DFT results

crystal, symmetry, functional, energy of formation [eV per atom]
B₂C₂O₇, "R32, no. 155", r2SCAN, -1.81
RaPb2F6, I4/mmm, r²SCAN+rVV10, -3.07
Y₄C₂I₅, "C2/m, no. 12", r²SCAN+rVV10, -1.26
Bi2InAlSe6, P3m1, optB86b-vdW, -0.49
Sc(CN2)F, P4/mbm, HSE06, -1.64
CaMgGa3, I-4m2, r2SCAN, -0.44
PdCd3, I4/mmm, r2SCAN, -0.25
Pb₂TlSb, "P4/nmm, no. 129", r2SCAN, 0.03